{"formula": "elementary step MoCl₂* + * → MoCl* + Cl* on tetragonal MoSi₂(112) with Si termination", "xc": "rev-vdW-DF2", "remark": "this method missed its lab check", "activation energy from the adsorbed reactant [eV]": 0.70}